First-principles data

Calculations on Pt dopant replacing Si at the Frank partial bounding an intrinsic stacking fault in Si [Fd-3m, #227] (Burgers vector 1/3⟨111⟩, line along ⟨110⟩, fault plane (111), core structure: 5/7 ring, with every atom fourfold, one defect per 15.4 Å of line) with r2SCAN yield a shortest bond length of Pt at the dislocation core in the 0 charge state of 2.37 Å, a Loewdin partial charge of the platinum atom at the dislocation core, for overall defect charge 0 of 0.49 e, a distance r from the core center, most stable site, charge state 0 of 0.3 Å and an excess Voronoi volume of its most stable site in the clean dislocation core, for charge state 0 of -3.4 %.